LAK with a full core hole on r2SCAN geometries run on amorphous InZnO_x (In/Zn = 1/2), O atom (neighbours Zn at 1.91 Å (which has 4 O), Zn at 1.96 Å (4 O), Zn at 2.00 Å (4 O), In at 2.18 Å (5 O)), melt-quench model no. 1, without defects, 1 eV smearing, energy calibration from the experimental ZnO peak position (remark: not checked against measurements; a learned potential made the glass) finished: peak cross-section of the O K-edge absorption (1st of 2 peaks) = 0.92 Mb, peak cross-section of the O K-edge absorption (2nd of 2 peaks) = 0.95 Mb
r2SCAN with half a core hole run on amorphous mixed oxide of indium, gallium and zinc in the atomic proportions 1:1:2, O atom (neighbours Ga at 1.85 Å (which has 4 O), Zn at 1.99 Å (3 O), Zn at 2.07 Å (3 O), Zn at 2.10 Å (4 O); 2.45 Å from the defect) at an O vacancy (charge 0; the missing O was bonded to 1 Ga and 3 Zn; nearest metals Ga at 1.4 Å, Zn at 1.7 Å, Zn at 1.7 Å, Zn at 2.3 Å and Zn at 3.3 Å), broadening of 1 eV, energy axis shifted so the ZnO peak matches experiment (remark: not checked against measurements; a learned potential made the glass) finished: peak cross-section of the O K-edge absorption (the only peak) = 1.19 Mb
LAK with a full core hole on r2SCAN geometries run on amorphous mixed oxide of indium, gallium and zinc in the atomic proportions 1:3:2, O atom (neighbours Ga at 1.81 Å (which has 4 O), Zn at 1.89 Å (4 O), In at 2.17 Å (5 O)), melt-quench model no. 7, without defects, 1 eV smearing, energy calibration from the experimental ZnO peak position (remark: not checked against measurements; a learned potential made the glass) finished: peak cross-section of the O K-edge absorption (1st of 2 peaks) = 1.00 Mb, peak cross-section of the O K-edge absorption (2nd of 2 peaks) = 0.41 Mb
LAK with a full core hole on r2SCAN geometries run on amorphous GaZnO_x (Ga/Zn = 1/5), mean spectrum of 8 random O atoms, melt-quench model no. 1, without defects, 1 eV smearing, energy calibration from the experimental ZnO peak position (remark: not checked against measurements; a learned potential made the glass) finished: peak cross-section of the O K-edge absorption (the only peak) = 1.04 Mb